DFT results

Calculations on tetragonal Li2AgAsS4 (I-42m, tetragonal) with r2SCAN+rVV10 yield an average electron effective mass of 0.60 m0.
Calculations on In2ZrF6 (C2/m) with PBEsol (remark: doubtful: it relaxed to a cell whose proportions differ from the given one's by over 8%) yield an average electron effective mass of 2.53 m0.
With LDA, we obtain for trigonal TlNO2 (P3_121, trigonal) an average electron effective mass of 1.01 m0.
With PBEsol, we obtain for CsBiSTe (R3m) an average electron effective mass of 0.16 m0.
Calculations on Cs2HfBr2Cl3I (Fmm2) with mTASK (remark: doubtful) yield an average electron effective mass of 2.07 m0.
Calculations on a sheet of ZrTiS4 (P2/m) (1 layer) with LDA (remark: doubtful: the gap is so narrow that the bands may be inverted) yield an average electron effective mass of 0.43 m0.
With GLLB-SC, we obtain for Ga2SSe2 (Cm) an average electron effective mass of 0.21 m0.
Calculations on orthorhombic HgNO3I (Pnma, orthorhombic) with LDA yield an average electron effective mass of 0.55 m0.